| crystal | system | method | remark | shortest Ga–N bond length [Å] | maximum bond distance r_max(Ga–N) [Å] | surface–adsorbate Ga–C bond length [Å] |
|---|---|---|---|---|---|---|
| bare GaN(10-10) | surface Ga atom (bonded to 3 N, and to C of the adsorbate; 0.2 Å above the adsorbate-free surface's top heavy atom) beside reacted AlMe2Cl (split into CH3AlCl (on Ga and N) and CH3 (on Ga)), coverage 1.01 per nm² | r2SCAN+rVV10 | other products may be lower | 1.99 | 2.02 | 1.97 |